Simulation summary

Co4Cu, (110) film, about 12 Å thick ({210} on the underlying cubic axes), with Pt for the outermost Co by PBEsol+DMFT → largest lasting moment of a d shell in the paramagnet 1.400 μB, largest instantaneous moment of a d shell 1.815 μB, mass enhancement of the quasiparticles 2.704
vanadium dioxide in P-1, (010) facet, 10.0 Å film by PBEsol+DMFT → largest lasting moment of a d shell in the paramagnet 1.901 μB, largest instantaneous moment of a d shell 2.154 μB
C15 TaCo2 in Fd-3m, V substituting for Co, 1 in 16 by PBEsol+DMFT → largest lasting moment of a d shell in the paramagnet 0.290 μB, largest instantaneous moment of a d shell 1.839 μB
Pt$_{2}$FeTa in I4/mmm by PBEsol+DMFT → largest lasting moment of a d shell in the paramagnet 1.933 μB, largest instantaneous moment of a d shell 2.376 μB